First-principles data

crystal & space group & case & functional & maximum PF/τ at 300 K [×10¹⁰ W/(m K² s)] & maximum PF/τ at 600 K [×10¹⁰ W/(m K² s)] & maximum PF/τ at 900 K [×10¹⁰ W/(m K² s)] \\
\hline
Tl$_{2}$SnO$_{3}$ (thallium tin oxide) & No. 62 & CB electrons & HSE06+SOC & 22 & 46 & 71 \\